Calculated properties

With PBEsol on rescaled r²SCAN geometries, we obtain for interstitial B (B(i)) diffusion in ruthenium [P63/mmc, hexagonal] (remark: the same calculation in r2SCAN missed its lab check on diffusivities) a migration energy for three-dimensional diffusion excluding zero-point energy of 2.10 eV and a 3D diffusion barrier with r2SCAN zero-point correction of 2.06 eV.
With PBEsol on rescaled r²SCAN geometries, we obtain for interstitial C (C(i)) diffusion in tantalum [Im-3m, cubic] (remark: the same calculation in r2SCAN missed its lab check on diffusivities) a migration energy for three-dimensional diffusion excluding zero-point energy of 1.56 eV and a 3D diffusion barrier with r2SCAN zero-point correction of 1.52 eV.
Calculations on Cl migration by the interstitial mechanism in TiN [Fm-3m] (at rest Cl takes a site of N and pushes that atom out) with RPBE on rescaled r²SCAN geometries (remark: not checked against measurements; the small cell strains the interstitial, raising its energy; the small cell strains the saddle, raising its energy) yield a migration energy for three-dimensional diffusion excluding zero-point energy of 2.58 eV and a 3D diffusion barrier with r2SCAN zero-point correction of 2.58 eV.
Calculations on I migration by the interstitial mechanism in Al3Sc [Pm-3m] (at rest I takes a site of Al and pushes that atom out) with r²SCAN+rVV10 on rescaled r²SCAN geometries (remark: not checked against measurements; the small cell strains the interstitial, raising its energy; the small cell strains the saddle, raising its energy) yield a migration energy for three-dimensional diffusion excluding zero-point energy of 1.35 eV and a 3D diffusion barrier with r2SCAN zero-point correction of 1.35 eV.
Calculations on S migration by the interstitial mechanism in NiAl [Pm-3m] with r²SCAN (remark: not checked against measurements; the small cell strains the saddle, raising its energy) yield a migration energy for three-dimensional diffusion excluding zero-point energy of 0.41 eV and a ZPE-corrected migration barrier for 3D diffusion of 0.40 eV.
Calculations on interstitial H (H(i)) diffusion in titanium disilicide [Fddd, orthorhombic] with r²SCAN (remark: not checked against measurements) yield a migration energy for three-dimensional diffusion excluding zero-point energy of 0.46 eV and a ZPE-corrected migration barrier for 3D diffusion of 0.44 eV.
Calculations on O migration by the interstitial mechanism in TaN [P-62m] (on the way O takes a site of N and pushes that atom out) with r²SCAN+rVV10 on rescaled r²SCAN geometries (remark: not checked against measurements; a lower path may have been missed) yield a migration energy for three-dimensional diffusion excluding zero-point energy of 5.05 eV and a 3D diffusion barrier with r2SCAN zero-point correction of 5.01 eV.
Calculations on interstitial F (F(i)) diffusion in tungsten [Im-3m, cubic] with PBEsol on rescaled r²SCAN geometries (remark: not checked against measurements) yield a migration energy for three-dimensional diffusion excluding zero-point energy of 0.33 eV and a 3D diffusion barrier with r2SCAN zero-point correction of 0.31 eV.